Crystal, Case, Theory, "HOMO level, with the atom-side vacuum level as zero [eV]", "Bottom empty electronic level, measured from the vacuum level on the side where the atom sits [eV]"
"one Ta atom on free-standing pristine monolayer h-BN, at 2% biaxial tension", "where it lands, in a periodic sheet of 72 atoms", HSE06+rVV10 on r2SCAN+rVV10 geometries, -4.35, -2.46
one Zr atom on a free-standing 1H-WS₂ sheet missing one complete WS_6 trigonal prism, "where it lands, in a periodic sheet of 74 atoms", HSE06+rVV10 on r2SCAN+rVV10 geometries, -5.73, -5.22
one Zr atom on free-standing monolayer InSe with one Se vacancy in the upper face, "where it lands from above, in a periodic sheet of 63 atoms", r2SCAN+rVV10, -5.18, -4.11